Simulation summary

When the (100) surface of Zr2N2O (C2/m) (9.5 Å film) is calculated with MACE-MPA-0+D3(BJ) (machine-learned potential), the surface energy σ is 1.63 J/m².
When Ni substituting for Al in Fe3Al (Fm-3m) (1 in 8) is calculated with LDA, the mean density of states in a window of roughly ±0.4 eV centred on EF is 1.144 states/eV per atom, the spin polarisation near the Fermi level is -26.29 %, the M_tot per cell is 49.28 μB and the maximum local spin moment is 2.356 μB.
We ran HSE12 on the (11-20) surface of InAl2BAs4 (R3m) (7.9 Å film) and found that its electron affinity is 3.82 eV.
We ran HSE06 on rhombohedral LaNiCu₂(112̄0) surface (R3m) (t_film = 4.1 Å) and found that its computed electronic band gap is 0.00 eV.
When the Va_Mg⁰ defect (next to 5 S and 1 Se) in monoclinic Mg₄Pb₄S₇Se (C2/m) (cell size N_atoms = 32) is calculated with r2SCAN, the computed maximum bandgap in the neighbourhood of the Fermi energy is 0.941 eV and the computed highest occupied to lowest unoccupied eigenvalue gap is 0.000 eV.
We ran BEEF-vdW on Au substituting for Pt in Zr2PtSi2 (P4/mbm) (1 in 6) and found that its mean density of states in a window of roughly ±0.4 eV centred on EF is 0.435 states/eV per atom.
We ran PBEsol on Hf2In (P21/m) (remark: doubtful: it relaxed to a cell whose proportions differ from the given one's by over 8%) and found that its Debye temperature derived from elastic moduli is 242.8 K.
We ran r2SCAN on ZrMnZn2Cu2 (Imm2) and found that its magnetization M is 0.50 μB per atom.
We ran PBEsol on tetragonal TiCuSb(001) surface (I4/mmm) (t_film = 6.7 Å) and found that its mean density of states in a window of roughly ±0.2 eV centred on EF is 0.892 states/eV per atom.
When S substituting for P in Cr4GeC2P (P-6m2) (1 in 4) is calculated with PBEsol+DMFT, the maximum dynamically screened moment of a d shell in the paramagnetic state is 1.009 μB and the largest instantaneous d-shell magnetic moment is 2.168 μB.
We ran HSE06 on a film with its surfaces parallel to the (010) planes of Al₂Si₂O₇ (approximately 12 Å thick, indexed in the ordered unit cell, with In on the outermost Al sites) and found that its electron affinity is 2.78 eV.
We ran r2SCAN on the Zr_Pd⁰ defect in tetragonal Zr₂PtPdCu₂In₂ (P4̄m2) (cell size N_atoms = 32) and found that its average outward movement of the atoms coordinating the defect site is 0.098 angstrom and its greatest distance moved by any host atom is 0.128 angstrom.
When a nanosheet of rhombohedral uranyl difluoride (UO₂F₂) (R3̄m) (N = 2 layers) is calculated with TASK, the ionization potential (IP) is 9.23 eV.
We ran r²SCAN+SOC on a neutral C vacancy (site 2 of 3) in Hf4MoC5 (R-3m) (30-atom cell, from the pure elements) (remark: doubtful: it includes the strain energy of another functional's geometry) and found that its defect formation energy is 1.77 eV.
When the Li_Ag defect in tetragonal Ag₄In (I4/m) (dopant: Li, 6.25%) is calculated with HSE06 (remark: doubtful), the mean density of states in a window of roughly ±0.4 eV centred on EF is 0.227 states/eV per atom.
When orthorhombic Hf₂TaMoSi₂ (Pmn2₁) is calculated with r2SCAN, the mean atomic volume is 16.9 Å³ per atom.
When orthorhombic Ta₃W₁₃ (Amm2) is calculated with PBEsol, the ΔEf is -0.07 eV/atom.
When Ag substituting for Pd (12-fold site) in SrPd3Si (C2/m) (1 in 18) is calculated with HSE06, the mean density of states in a window of roughly ±0.4 eV centred on EF is 0.316 states/eV per atom.
When the (100) surface of CaYIr2Ga (Imm2) (10.1 Å film) is calculated with LDA, the electron work function is 3.12 eV.
We ran r2SCAN on tetragonal MnIr₇ (I4/mmm) and found that its mean density of states in a window of roughly ±0.4 eV centred on EF is 0.891 states/eV per atom and its maximum local spin moment is 3.715 μB.
We ran optB86b-vdW on a neutral Al-on-Fe antisite in NbMnFeAl (F-43m) (32-atom cell) and found that its mean density of states in a window of roughly ±0.4 eV centred on EF is 0.931 states/eV per atom, its spin polarisation near the Fermi level is -45.05 %, its M_tot per cell is 6.569 μB and its maximum local spin moment is 0.783 μB.
We ran SevenNet-l3i5 (machine-learned potential) on tetragonal LaY₃Ag₄O₄ (I4mm) and found that its incompressibility is 73 GPa.
We ran PBEsol on the Bi_Na defect in bcc sodium (1/32 substitution) (remark: doubtful: the k-mesh, or the interpolation on it, may be too coarse) and found that its mean density of states in a window of roughly ±0.4 eV centred on EF is 0.486 states/eV per atom.
When monoclinic PbSiGe₁₆C₂ (Pm) is calculated with PBEsol, the ΔEf is 0.33 eV/atom.